Task: estimate the PBEsol result for tin-alloyed rutile TiO2 containing 1 Sn in place of Ti per 8 formula units ((001) film at +2% biaxial strain, space group P1, the ideal rutile cell's axes a ≤ b) (remark: not checked against measurements; functionals disagree on whether it's polar; undoped rutile TiO2 comes out much too soft; includes local shifts around the defects).
Answer: polar displacement parallel to a averaged over titanium sites 0.020 angstrom, mean polar displacement Δ_Ti along b 0.025 angstrom and mean Ti polar displacement along the c axis 0.005 angstrom

Q: What does PBEsol give for a SrTiO3-based perovskite alloy with 1 Ga on the Ti sublattice and 1 F on the O sublattice per 4 formula units (lowest arrangement found, stress-free, space group Pm, pseudocubic axes a ≤ b ≤ c) (remark: not checked against measurements; omits the quantum motion that keeps real SrTiO3 non-polar; includes local shifts around the defects)?
A: The polar displacement parallel to a averaged over titanium sites is 0.011 angstrom, the mean polar displacement Δ_Ti along b is 0.000 angstrom and the mean Ti polar displacement along the c axis is 0.111 angstrom.

Q: What does PBEsol give for an anatase TiO2 supercell of 16 formula units containing 4 Ta substituted for Ti and 1 Ti vacancy (lowest arrangement found, stress-free, space group C2, the ideal anatase cell's axes a ≤ b) (remark: not checked against measurements; functionals disagree on whether it's polar; includes local shifts around the defects)?
A: The polar displacement parallel to a averaged over titanium sites is 0.002 angstrom, the mean polar displacement Δ_Ti along b is 0.002 angstrom, the mean Ti polar displacement along the c axis is 0.000 angstrom and the P_ionic from formal oxidation states is 0.9 μC cm⁻².

Task: estimate the LDA result for rutile TiO2 with 2 P for Ti and 2 N for O in 8 formula units (lowest arrangement found, stress-free, space group C2, the ideal rutile cell's axes a ≤ b) (remark: not checked against measurements; the rutile cell is partly reconstructed; undoped rutile TiO2 comes out much too soft; includes local shifts around the defects).
Answer: polar displacement parallel to a averaged over titanium sites 0.102 angstrom, mean polar displacement Δ_Ti along b 0.102 angstrom and mean Ti polar displacement along the c axis 0.000 angstrom